Calculated properties

compound & space group & method & result \\
\hline
ytterbium oxybromide & P4/nmm & r2SCAN+rVV10 & electron density-of-states effective mass 6.3 mₑ; effective density of states at the conduction band edge at room temperature 3.9e+20 cm⁻³; splitting between the lowest CB and the next like-spin CB 0.00 eV; separation between the spin-up and spin-down conduction band minima 4.36 eV; effective hole mass 2.3 mₑ; effective hole mass for density of states calculations 2.4 mₑ \\
nickel gold oxide (NiAuO₂) & P6₃/mmc & r2SCAN+U & net spin moment 0.28 μ_B/atom \\
TaV2Rh & Ama2 & r²SCAN & reflectivity at 450 nm 62 %; reflectivity at 550 nm 70 %; reflectivity at 633 nm 69 %; reflectivity at 650 nm 69 % \\
YOHSe & P2₁/m & HSE & calculated band gap 3.07 eV \\